Calculated properties

W<sub>2</sub>FeNiB<sub>2</sub> (Pmn2<sub>1</sub>), without spin polarization; r2SCAN meta-GGA; shear modulus: 200 GPa; modulus of elasticity in tension: 503 GPa
CsFeTe<sub>2</sub> (C2/m); r2SCAN+rVV10; ρ<sub>calc</sub>: 5.07 g/cm^3; energy above the convex hull of competing phases: -11 meV/atom; crystal binding energy relative to isolated atoms: 3.35 eV atom⁻¹
Os<sub>2</sub>Si (Fm-3m); r2SCAN meta-GGA; average volume per atom: 14.8 Å³/atom
Zn2SnS4 (I-42m); r2SCAN+rVV10; formation enthalpy: -0.73 eV atom⁻¹
SrPb3 (I4/mmm); DFT-LDA; ρ<sub>calc</sub>: 10.04 g/cm^3; N(E<sub>F</sub>): 0.54 per eV per atom
NdNiGa (Pnma); DFT (PBE); average volume per atom: 19.4 Å³/atom
TlAu<sub>3</sub>Se<sub>2</sub> (P2<sub>1</sub>/m); HSE06 hybrid DFT; calculated direct band gap: 1.50 eV
Co<sub>2</sub>F<sub>7</sub> (P1); r2SCAN meta-GGA; magnetization M: 0.56 Bohr magnetons per atom
CeScCSe (P6<sub>3</sub>mc); DFT (PBE); bulk modulus K: 97 GPa
Tl<sub>2</sub>O (P-3m1); vdW-DF-cx; ρ<sub>calc</sub>: 10.36 g/cm^3; energy above the convex hull of competing phases: -73 meV/atom [lab value: Tl2O (rhombohedral, R-3m): density = 10.36 g/cm³]
Pr2Dy3Au4 (P63/mcm); r2SCAN meta-GGA; formation enthalpy: -0.76 eV atom⁻¹
V<sub>4</sub>FeB<sub>2</sub>P (I4/mcm); r2SCAN meta-GGA; formation enthalpy: -0.80 eV atom⁻¹
YTl<sub>2</sub> (I4<sub>1</sub>/amd); r2SCAN meta-GGA; average volume per atom: 26.8 Å³/atom
TaCo<sub>3</sub>Si<sub>2</sub> (P6/mmm); r2SCAN meta-GGA (remark: the magnetic order is undecided); magnetization M: 0.00 Bohr magnetons per atom
tetragonal BaTiO3 (P4mm); HSE06 hybrid DFT; calculated direct band gap: 3.79 eV [lab value: smallest direct gap = 3.05 eV (298 K, optical absorption)]
GdAgCuI5 (P-1); r2SCAN meta-GGA; formation enthalpy: -0.92 eV atom⁻¹